DFT results

| Compound | Case | Method | Remark | C-H distance in the transition state (breaking bond) [Å] | Magnitude of the transition state's imaginary frequency (rigid slab) [cm-1] | Net Bader charge on the adsorbate in the transition state [e] | Zero-point correction to the forward barrier [eV] |
|---|---|---|---|---|---|---|---|
| conversion of adsorbed Rh(acac)(CO)2 into Rh(CH3C(O)CHC(CH2)O)(CO)2* and H* on Rh(111) pre-covered with 5.1 C2H5 species nm⁻² | 1.57 nm² cell, acac: acetylacetonate | rev-vdW-DF2 | the barrier may be too high, as the path starts above the reactants' lowest state | 1.53 | 893 | -0.71 | -0.16 |
| reaction Ru(cymene)(chd)* → Ru(cyclo[CH2CHCHCHCHCH])(cymene)* + H* on Ru(10-15) precovered with 5.9 CO per nm² | 1.69 nm² cell, chd: 1,3-cyclohexadiene, cymene: p-cymene | rev-vdW-DF2 | the barrier may be too high, as the path starts above the reactants' lowest state | 1.42 | 643 | -0.09 | -0.10 |